First-principles data

- Mg8In (I4/mmm), neutral B interstitial, 27-atom cell: BLYP average DOS within approximately ±0.4 eV of the Fermi level 0.375 states/eV per atom
- Ni7GaP2 (I4/mmm), neutral P vacancy, 50-atom cell: HSEsol average DOS within approximately ±0.4 eV of the Fermi level 0.316 states/eV per atom
- Ir3PtGa4 (P4/mmm, no. 123), Ga-site Zn (14-fold site), substituted fraction x = 1/16: N12 average DOS within approximately ±0.4 eV of the Fermi level 0.267 states/eV per atom
- Cu3Ga (Pmmn): r²SCAN average DOS within approximately ±0.4 eV of the Fermi level 0.281 states/eV per atom
- Ti2RuAl3 (P6_3/mmc, no. 194), neutral H in an interstitial position, 36 atoms/cell: r²SCAN average DOS within approximately ±0.4 eV of the Fermi level 0.801 states/eV per atom
- YCuIn5 (P4/mmm), neutral In-on-Y antisite, 28-atom cell: HSE average DOS within approximately ±0.4 eV of the Fermi level 0.372 states/eV per atom
- BaAuGe (P63/mmc), neutral Au-on-Ge antisite, 24-atom cell: GGA-PBEsol average DOS within approximately ±0.4 eV of the Fermi level 0.627 states/eV per atom
- Sr2Rh3Sn (R-3m, no. 166), Sr-site Ba, substituted fraction x = 1/8: rev-vdW-DF2 average DOS within approximately ±0.4 eV of the Fermi level 0.715 states/eV per atom
- WMo5N6 (R32, no. 155), neutral Mo vacancy (site 3 of 3), 48 atoms/cell: r²SCAN+SOC average DOS within approximately ±0.4 eV of the Fermi level 0.492 states/eV per atom
- Ta2GaC MAX phase (P6_3/mmc, no. 194), C-site Cl, substituted fraction x = 1/8: MS-B86bl average DOS within approximately ±0.4 eV of the Fermi level 0.362 states/eV per atom
- SiSn (P2/m, no. 10), neutral antisite Si on the Sn sublattice (next to 4 Sn), 24 atoms/cell: r²SCAN average DOS within approximately ±0.4 eV of the Fermi level 0.090 states/eV per atom
- Ba3Ti2O6 (I4/mmm, no. 139), Ti-site Cd, substituted fraction x = 1/6: GGA-PBEsol (remark: doubtful: it relaxed to a cell whose proportions differ from the given one's by over 8%) average DOS within approximately ±0.4 eV of the Fermi level 0.253 states/eV per atom